First-principles data

Sn on Ga's site near the interface of amorphous HfO2 on amorphous InGa3Zn2O8 (6.3 Å into the amorphous InGa3Zn2O8 from interface 1) was studied in HISS (remark: one site in one model; shallow levels aren't counted), where its equilibrium charge state over the entire bandgap of amorphous InGa3Zn2O8 equals 1 e.
Within rev-vdW-DF2, Ru(0001) with adsorbed Zn(C2H5)2F (remark: this method missed its lab check; some starts fell apart, so it may be short-lived) is found to have an energy of formation from Zn(s), CH4(g), HF(g) and H2(g) of 1.57 eV.
Within PBE0-D3(BJ), the gas-phase reaction AlMe2Cl + HF → AlMeFCl + CH4 is found to have an imaginary frequency of the transition state (absolute value) of 508 1/cm, a F-H distance of the breaking bond at the TS of 1.046 Å, an Al-C distance of the breaking bond at the TS of 2.049 Å, a transition-state C-H bond length (bond being formed) of 1.609 Å and a transition-state Al-F bond length (bond being formed) of 1.939 Å.
the CO⁺ + RuCl2(CO) + 2e⁻ fragmentation channel of gas-phase RuCl2(CO)2 under electron impact was studied in r²SCAN-D4//ωB97X-D3(BJ) (remark: not checked against measurements), where its thermochemical threshold at 0 K equals 15.73 eV.
Within B2GP-PLYP-D3(BJ)//ωB97X-D3(BJ), the NO⁺ + Co(CO) + 2e⁻ fragmentation channel of gas-phase Co(CO)(NO) under electron impact (remark: not checked against measurements) is found to have a thermochemical threshold at 0 K of 11.26 eV.
Within transition-state theory on optB88-vdW//r²SCAN+rVV10, the reaction [C4H10O3P]H* + HfCl4 → [C4H10O3P]HfCl3* + HCl at a full inhibitor layer of butylphosphonic acid (bound by BuPO3H2 + OH* → PC4H10O3* + H2O; 4.5 per nm²), less one molecule per cell, on hydroxylated m-ZrO2(-111), bridging OH coverage 4.5 nm⁻² (in-plane cell area 1.33 nm², pressure of the gas 10 Pa) (remark: not checked against measurements; a chelated product may be lower; an unconfirmed saddle; the reference layer relaxed to a lower form; with estimated vibrations) is found to have a log10(net TOF / s⁻¹) at 150 °C, without competing reactions of 1.5, a log10(net TOF / s⁻¹) at 250 °C, without competing reactions of 1.1 and a log10(net TOF / s⁻¹) at 350 °C, without competing reactions of 0.9.
Be-alloyed rock-salt MgO containing 2 Be in place of Mg per 16 formula units (Cm (No. 8), one SQS, σ_ij = 0) was studied in r²SCAN+rVV10 (remark: not checked against measurements), where its proportion of the valence band edge derived from oxygen states equals 0.97, its O weight at the conduction band minimum (CBM) equals 0.50, its Mg weight at the conduction band minimum (CBM) equals 0.39 and its Be weight at the conduction band minimum (CBM) equals 0.11.
an extra N atom in amorphous Ta4N5 (in one cell, at the most stable site, with nearby atoms Ta 2.11, Ta 2.15, Ta 2.17, Ta 2.19, Ta 2.32 Å away) was studied in r2SCAN (remark: a most stable site has a host atom moved to another place, and a lower one may have been missed; a learned potential made the glass), where its lowest of the three local vibrational mode (LVM) frequencies of N in the frozen host equals 370 1/cm, its median of the three nitrogen vibration frequencies in the frozen-host approximation equals 563 1/cm and its vibrational frequency ν_max of N (highest of 3 modes, fixed host) equals 636 1/cm.
Within HSE06, complex of one indium vacancy and 3 hydrogen atoms near the a-Al2O3/a-In3GaZn2O8 interface (a-In3GaZn2O8 side of interface 1, d = 2.3 Å) (remark: one site in one model; this method missed its lab check) is found to have an isotropic 17O hyperfine parameter at the most spin-polarized atom in charge state +1 of -52.9 MHz.
Within ωB97M-V//ωB97X-D3(BJ), the gas-phase dissociation Mo(NtBu)F2⁻ → MoF2 + NtBu⁻ (remark: not checked against measurements) is found to have a ΔE of dissociation at 0 K of 5.79 eV.
Within rev-vdW-DF2, gaseous Al2(OtBu)6 (from the crystal with space group P-1, 1 formula unit per primitive cell, hypothetical packing copied from the In analogue, an ordered model of a disordered crystal) is found to have a dipole moment magnitude of 0.00 D, a lowest vibrational frequency in the harmonic approximation of 19 1/cm and a mean r(Al–O) of 1.777 Å.
Within r²SCAN+rVV10, ZrO2 (Pca2₁) doped with Ti at 12.5% of the cation sublattice ((111) film, biaxial strain ε = +2%, one quasi-random cation arrangement in a Zr28Ti4O64 cell) (remark: the polar phase is strongly distorted) is found to have a volume/cation of 34.20 Å3, a mean polar displacement of the anions from their fluorite sites of 0.195 Å and an average in-plane stress (positive = tensile, negative = compressive) of 3.5 GPa.
Within r²SCAN with HSE06 band edges, the point defect Ta(Si) in zinc-blende Ge0.5Si0.5 (remark: spin-orbit coupling matters here, and is left out; less sure for a partly filled d or f shell) is found to have a (-1/0) thermodynamic transition level above the valence band edge of 0.79 eV and a (-1/0) thermodynamic transition level below the conduction band edge of 0.31 eV.
Within r²SCAN+rVV10, a surface O atom (bonded to Si, and to Al of the adsorbate; 0.3 Å below the adsorbate-free surface's top heavy atom) beside the adsorbed product of the step O-AlMe2* + H → O-AlMe* + CH4 (earlier: AlMe3 monomer binds at O-H and loses Me as CH4) on α-cristobalite SiO2(101) with 4.9 single silanols per nm² (coverage 0.61 per nm²) (remark: the product may have lower forms) is found to have an O-Si bond distance of 1.59 Å and an O–Al bond length to the adsorbate of 1.75 Å.
SiF3* dissociation to SiF2* + F* on the NiSi(111) surface exposing both Ni and Si was studied in optB88-vdW//rev-vdW-DF2 (remark: not checked against measurements), where its reaction energy for separately adsorbed reactants and products equals -0.24 eV.
Within vdW-DF-cx, the L12 Al3Sc(111) / one sheet of graphene / L12 Al3Sc(111) junction (listed from the bottom up, matched at 3:16:3 surface cells, strained by up to 0.9%, each crystal's close-packed rows turned from the last one's by 30° then 30°, the two leads aligned, taking the sheet's zigzag rows) (remark: the same calculation in r2SCAN missed its lab check; an idealized interface) is found to have a work of adhesion (between the graphene and the upper Al3Sc) of 0.38 J/m².
An O atom (bonded to 1 In, 1 Ga and 1 Zn at 1.86 to 2.10 Å) in InGaZnO4 (amorphous) (non-defective cell, melt-quench realization 1) was studied in r²SCAN with semicore states (remark: such values missed their lab check; a learned potential made the glass), where its ¹⁷O QCC (C_Q) equals 4.31 MHz.
Within PBEsol, Sm-substituted polar orthorhombic ZrO2 with Sm on 6.25% of cation sites and 1.56% of the O sites vacant to compensate it (zero stress, single Zr30Sm2O63 SQS, homogeneous polarization switching via the tetragonal phase) (remark: the same calculation in r2SCAN+rVV10 missed its lab check; real films switch at far lower fields) is found to have a forward intrinsic coercive field (maximum-slope estimate from the switching path) of 7.4 MV/cm and an intrinsic switching field from the maximum slope of the energy path, backward of 4.5 MV/cm.
Al(N(CH3)2)2Cl* → Al(N(CH3)2)2* + Cl* on the Al-terminated θ-CuAl2(001) surface was studied in r²SCAN+rVV10//rev-vdW-DF2 (remark: this method puts whole depositions too far uphill), where its reaction energy for separately adsorbed reactants and products equals 0.75 eV.
gaseous Si(nPr)Cl⁺ (doublet, cation of: chloro(propyl)silicon) was studied in ωB97X-D3(BJ), where its zero-point energy correction equals 2.601 eV.
The (V(C)–N(C)) defect complex in 4H-silicon carbide (4H polytype, charge -1, on the C site with 4 Si at 1.89 Å and the C site with 4 Si at 1.88 to 1.90 Å, atom: Si with 2 C at 2.15 to 2.16 Å, 3 Si at 2.32 to 2.42 Å and 1 N at 2.67 Å, 1.1 Å from the defect) was studied in r²SCAN ΔSCF (remark: such values missed their lab check; the frozen core may make Si's shifts 10 to 20% too large), where its silicon 2p core-electron binding energy minus its value at the same site in the defect-free lattice equals -1.40 eV, its ΔE_B(Si 2p) relative to the perfect-crystal Si site average equals -1.38 eV, its Si 2p initial-state CLS vs. the equivalent site in defect-free bulk equals -0.81 eV and its final-state relaxation contribution to the Si 2p BE shift from the perfect-lattice value at the same site equals -0.59 eV.
Within HSE06, the (V(O)–V(O)) defect complex in sinoite (disilicon dinitride oxide) (charge -1, spin 1/2, about Cs symmetry, nucleus: Si with 1 O at 1.64 Å and 3 N at 1.72 to 1.73 Å, 3.07 Å from the atom with the most spin, mean of 2 alike) is found to have an atomic spin population (Voronoi partitioning) of 0.013 electrons, an atomic s spin population ρ_s (PAW sphere) of 0.006 electrons and a spin-up minus spin-down p occupation in the atom's PAW sphere of 0.006 electrons.
Within ωB97M-V//ωB97X-D3(BJ), the gas-phase dissociative ionization e⁻ + HfF(NMe2)3 → HfF(NMe2)2⁺ + NMe2 + 2 e⁻ (remark: not checked against measurements) is found to have a thermochemical threshold at 0 K of 10.08 eV.
Within scalar-relativistic r²SCAN, an isolated pair of neutral Cr and Hf atoms (lowest electronic state found, head-on collision, by centre-of-mass energy) (remark: not checked against measurements; lacks spin-orbit coupling, which matters here) is found to have a r_min at 1 eV of 1.711 Å, a r_min at 3 eV of 1.613 Å, a r_min at 10 eV of 1.448 Å, a r_min at 30 eV of 1.260 Å and a r_min at 100 eV of 1.034 Å.